We ran LAK on the Nb-Mo-W compound Nb2Mo5W in I4/mmm, No. 139 (remark: doubtful: it includes the strain energy of another functional's geometry) and found that its energy relative to the composition-weighted average of NbW3 and NbMo3 in their P4/mmm forms is -10.76 meV/atom.